Computed values

NaBaB5O9 in P2_1/c; r2SCAN; n-type DOS effective mass 0.73 m_0; CB effective density of states at 300 K 1.6e+19 cm⁻³; splitting between the lowest and second-lowest conduction bands 0.45 eV; mh* 33 m_0; density of states effective mass of holes 21 m_0; Nv at 300 K 2.5e+21 cm⁻³
C4H20B6N2O14 in P-1; r²SCAN+rVV10; n-type DOS effective mass 0.74 m_0; CB effective density of states at 300 K 1.6e+19 cm⁻³; splitting between the lowest and second-lowest conduction bands 0.94 eV; mh* 18 m_0; density of states effective mass of holes 14 m_0; Nv at 300 K 1.3e+21 cm⁻³
MgV3(SO4)6 in P1; r²SCAN+U; n-type DOS effective mass 10 m_0; CB effective density of states at 300 K 7.9e+20 cm⁻³; energy distance to the next-lowest conduction band with the same spin orientation 0.10 eV; exchange splitting between the conduction band minima of the two spin channels 1.05 eV; mh* 28 m_0; density of states effective mass of holes 10 m_0
K2PoTeO6 in Fm-3m; r2SCAN; n-type DOS effective mass 0.66 m_0; CB effective density of states at 300 K 1.4e+19 cm⁻³; splitting between the lowest and second-lowest conduction bands 4.27 eV; mh* 0.67 m_0; density of states effective mass of holes 2.8 m_0; Nv at 300 K 1.2e+20 cm⁻³
C14H10Br2CuN4 in P21/c; r²SCAN+rVV10; n-type DOS effective mass 13 m_0; CB effective density of states at 300 K 1.1e+21 cm⁻³; energy distance to the next-lowest conduction band with the same spin orientation 0.00 eV; mh* 11 m_0; density of states effective mass of holes 6.6 m_0; Nv at 300 K 4.3e+20 cm⁻³
Na2Sc2ZrS6 in C2/m; r2SCAN; n-type DOS effective mass 1.9 m_0; CB effective density of states at 300 K 6.6e+19 cm⁻³; splitting between the lowest and second-lowest conduction bands 0.26 eV; mh* 0.69 m_0; density of states effective mass of holes 1.9 m_0; Nv at 300 K 6.4e+19 cm⁻³
PdB2O4 in I-42d; r2SCAN; n-type DOS effective mass 1.5 m_0; CB effective density of states at 300 K 4.5e+19 cm⁻³; splitting between the lowest and second-lowest conduction bands 0.65 eV; mh* 4.4 m_0; density of states effective mass of holes 5.6 m_0; Nv at 300 K 3.3e+20 cm⁻³
WMo2Se2S4 in P-6m2; r²SCAN+rVV10; n-type DOS effective mass 2.3 m_0; CB effective density of states at 300 K 8.9e+19 cm⁻³; splitting between the lowest and second-lowest conduction bands 0.00 eV; mh* 0.84 m_0; density of states effective mass of holes 1.9 m_0; Nv at 300 K 6.6e+19 cm⁻³
Zn2Ni11O13 in Immm; r²SCAN+U; n-type DOS effective mass 0.31 m_0; CB effective density of states at 300 K 4.4e+18 cm⁻³; energy distance to the next-lowest conduction band with the same spin orientation 0.41 eV; mh* 2.7 m_0; density of states effective mass of holes 6.1 m_0; Nv at 300 K 3.8e+20 cm⁻³
CuAlBr2Cl2 in C2; r²SCAN+rVV10; n-type DOS effective mass 0.38 m_0; CB effective density of states at 300 K 5.9e+18 cm⁻³; splitting between the lowest and second-lowest conduction bands 1.19 eV; mh* 10 m_0; density of states effective mass of holes 12 m_0; Nv at 300 K 1e+21 cm⁻³
Na2SmYTe4 in P2/m; r²SCAN+rVV10; n-type DOS effective mass 1.1 m_0; CB effective density of states at 300 K 2.9e+19 cm⁻³; splitting between the lowest and second-lowest conduction bands 0.01 eV; mh* 0.55 m_0; density of states effective mass of holes 1.0 m_0; Nv at 300 K 2.5e+19 cm⁻³
TlAc(SeO3)2 in R-3; r2SCAN; n-type DOS effective mass 2.3 m_0; CB effective density of states at 300 K 8.7e+19 cm⁻³; splitting between the lowest and second-lowest conduction bands 0.40 eV; mh* 1.8 m_0; density of states effective mass of holes 1.8 m_0; Nv at 300 K 5.8e+19 cm⁻³
CsK2RhO4 in I-42m; r2SCAN; n-type DOS effective mass 12 m_0; CB effective density of states at 300 K 1.1e+21 cm⁻³; splitting between the lowest and second-lowest conduction bands 0.00 eV; mh* 8.3 m_0; density of states effective mass of holes 14 m_0; Nv at 300 K 1.4e+21 cm⁻³
Ag2CoI4 in I-42m; r²SCAN+U+rVV10; n-type DOS effective mass 13 m_0; CB effective density of states at 300 K 1.1e+21 cm⁻³; energy distance to the next-lowest conduction band with the same spin orientation 0.00 eV; mh* 1.8 m_0; density of states effective mass of holes 3.7 m_0; Nv at 300 K 1.8e+20 cm⁻³
CsCoRe2O8 in C2/m; r²SCAN+U; n-type DOS effective mass 3.9 m_0; CB effective density of states at 300 K 2e+20 cm⁻³; energy distance to the next-lowest conduction band with the same spin orientation 0.00 eV; exchange splitting between the conduction band minima of the two spin channels 0.05 eV; mh* 4.6 m_0; density of states effective mass of holes 3.4 m_0
Cs2NaTiF6 in C2/m; r²SCAN+U; n-type DOS effective mass 17 m_0; CB effective density of states at 300 K 1.7e+21 cm⁻³; energy distance to the next-lowest conduction band with the same spin orientation 0.00 eV; exchange splitting between the conduction band minima of the two spin channels 0.65 eV; density of states effective mass of holes 13 m_0; Nv at 300 K 1.2e+21 cm⁻³
C14H16Ag2F6N6O8S2 in C2/m; r²SCAN+rVV10; n-type DOS effective mass 5.6 m_0; CB effective density of states at 300 K 3.3e+20 cm⁻³; splitting between the lowest and second-lowest conduction bands 0.16 eV; mh* 2.9 m_0; density of states effective mass of holes 4.5 m_0; Nv at 300 K 2.4e+20 cm⁻³
P2O5 in Fdd2; r2SCAN; n-type DOS effective mass 0.55 m_0; CB effective density of states at 300 K 1e+19 cm⁻³; splitting between the lowest and second-lowest conduction bands 1.61 eV; mh* 9.8 m_0; density of states effective mass of holes 9.3 m_0; Nv at 300 K 7.1e+20 cm⁻³
Na2NdPmTe4 in P2/m; r²SCAN+rVV10; n-type DOS effective mass 1.1 m_0; CB effective density of states at 300 K 2.8e+19 cm⁻³; splitting between the lowest and second-lowest conduction bands 0.00 eV; mh* 0.65 m_0; density of states effective mass of holes 1.2 m_0; Nv at 300 K 3.2e+19 cm⁻³
NiTaO(PO4)2 in Pnma; r²SCAN+U; n-type DOS effective mass 11 m_0; CB effective density of states at 300 K 9.2e+20 cm⁻³; energy distance to the next-lowest conduction band with the same spin orientation 0.09 eV; mh* 6.9 m_0; density of states effective mass of holes 7.6 m_0; Nv at 300 K 5.2e+20 cm⁻³
Na2BeSiSe4 in I-4; r2SCAN; n-type DOS effective mass 0.49 m_0; CB effective density of states at 300 K 8.5e+18 cm⁻³; splitting between the lowest and second-lowest conduction bands 0.28 eV; mh* 0.68 m_0; density of states effective mass of holes 0.69 m_0; Nv at 300 K 1.4e+19 cm⁻³
Ba3Sr4(BO3)3F5 in P6_3mc; r2SCAN; n-type DOS effective mass 1.8 m_0; CB effective density of states at 300 K 5.9e+19 cm⁻³; splitting between the lowest and second-lowest conduction bands 0.17 eV; mh* 40 m_0; density of states effective mass of holes 24 m_0; Nv at 300 K 3e+21 cm⁻³
RbCdTiCl6 in Cc; r²SCAN+U+rVV10; n-type DOS effective mass 12 m_0; CB effective density of states at 300 K 9.8e+20 cm⁻³; energy distance to the next-lowest conduction band with the same spin orientation 0.00 eV; exchange splitting between the conduction band minima of the two spin channels 0.60 eV; mh* 9.8 m_0; density of states effective mass of holes 7.7 m_0
cobalt(II) perchlorate (Co(ClO4)2) in R-3; r²SCAN+rVV10; n-type DOS effective mass 12 m_0; CB effective density of states at 300 K 9.9e+20 cm⁻³; energy distance to the next-lowest conduction band with the same spin orientation 1.09 eV; exchange splitting between the conduction band minima of the two spin channels 2.90 eV; mh* 11 m_0; density of states effective mass of holes 13 m_0